{"compound": "orthorhombic Ti3PdO", "space_group": "No. 63", "method": "r²SCAN", "elastic shear modulus [GPa]": 74, "Young's modulus (Y) [GPa]": 196}
{"compound": "monoclinic Ba2GeN", "space_group": "No. 14", "method": "r²SCAN", "elastic shear modulus [GPa]": 12, "Young's modulus (Y) [GPa]": 31}
{"compound": "CaIrB", "space_group": "Pnma", "method": "r²SCAN", "elastic shear modulus [GPa]": 20, "Young's modulus (Y) [GPa]": 55}
{"compound": "pyrite-type palladium diselenide", "method": "r²SCAN", "elastic shear modulus [GPa]": 13, "Young's modulus (Y) [GPa]": 38}
{"compound": "tetragonal Sc6Ga3O2", "space_group": "No. 139", "method": "r2SCAN+rVV10", "elastic shear modulus [GPa]": 50, "Young's modulus (Y) [GPa]": 127}
{"compound": "monoclinic In3AsP2", "space_group": "No. 9", "method": "r²SCAN", "elastic shear modulus [GPa]": 32, "Young's modulus (Y) [GPa]": 83}
{"compound": "Nb2CS MAX phase", "space_group": "No. 194", "method": "r2SCAN+rVV10", "elastic shear modulus [GPa]": 103, "Young's modulus (Y) [GPa]": 266}
{"compound": "trigonal YMg2Si2", "space_group": "No. 164", "method": "r²SCAN", "elastic shear modulus [GPa]": 34, "Young's modulus (Y) [GPa]": 86}